DFT results

At the r2SCAN+rVV10 level, GeSnSiN$_4$ (No. 8) (remark: doubtful: it includes the strain energy of another functional's geometry) shows a ΔH$_{mix}$ relative to GeSi$_2$N$_4$ (R3m) and GeSn$_2$N$_4$ (R3m) of 69.02 meV atom⁻¹.